Calculated properties

SOGGA11 gives FeB2 (P6/mmm) (remark: doubtful: it relaxed to a cell whose proportions differ from the given one's by over 8%) a magnetic moment of 0.8 μB/atom.
r2SCAN predicts that orthorhombic UFeS3 (Cmcm) has a magnetic moment of 0.8 μB/atom.
r²SCAN+rVV10 gives Fe$_{2}$WCSn (P4/mmm, tetragonal) (-1% biaxial strain in the (001) plane) a magnetic moment of 0.8 μB/atom.
PBEsol+SOC predicts that MgVO$_{3}$ (Cmcm, orthorhombic) has a magnetic moment of 0.2 μB/atom.
LDA gives VFeCoAg (Pmmm, orthorhombic) (remark: doubtful) a magnetic moment of 0.2 μB/atom.
r2SCAN predicts that Fe$_{2}$Pd (P$\bar{3}$m1, trigonal) has a magnetic moment of 2.1 μB/atom.
r2SCAN predicts that KRuO$_{3}$ (P2$_{1}$/c, monoclinic) (+1% biaxial strain in the (001) plane, other dimensions held) (remark: doubtful: two programs disagree under PBEsol) has a magnetic moment of 0.2 μB/atom.
MN15-L gives CrPt$_{2}$In (P4/mmm, tetragonal) (-1.2% biaxial strain in the (001) plane) a magnetic moment of 0.0 μB/atom.
PBEsol gives Pb2TiTaO6 (P4/mmm) a magnetic moment of 0.1 μB/atom.
r2SCAN gives NiRhF$_{6}$ (P312, trigonal) a magnetic moment of 0.4 μB/atom.
LDA predicts that YTiBr$_{6}$ (Fm$\bar{3}$m, cubic) has a magnetic moment of 0.1 μB/atom.
HSE06 predicts that CoMnVS$_{4}$ (Cm, monoclinic) (spins up-up-down) has a magnetic moment of 0.1 μB/atom.